r2SCAN+rVV10 run on NaBaBO3 [C2/m, no. 12] (remark: without LO-TO splitting) finished: highest phonon wavenumber at q = 0 (without LO–TO splitting) = 1233 1/cm